## Ru_Co at the coincidence interface of B20 CoSi(001) with O-terminated α-quartz SiO2(0001), most stable site, one solute atom per 1.54 nm², matched at 8:7 surface cells, rotated by 0°, SiO2 strained by 2.9% and 1.8%
r²SCAN results
remark: an idealized interface, with no sites tried inside the SiO2; the partner has distorted; r2SCAN probably overstates its magnetism; the host has moments that may be an artifact; the interface was relaxed in a higher electronic state
shortest Ru-Si distance from the solute: 2.43 Å
shortest Ru-Co distance from the solute: 2.67 Å
Bader charge of the Ru solute: -0.77 e
Hirshfeld magnetic moment of the Ru solute: 0.02 μB
Voronoi volume of the Ru solute: 12.2 Å³